First-principles data

* ScSbSe3 [R3m], sheet, 1 layer: rVV10 (remark: doubtful) IP 6.4 eV
* MgZrN$_{2}$(100) surface [Pnma], d$_{slab}$ = 9.6 Å: TM IP 4.2 eV